According to r2SCAN meta-GGA, rhombohedral Mo2 Nb2 V3 (#166) has a NN V–Mo separation of 2.61 Å and a NN Nb–Mo separation of 2.69 Å.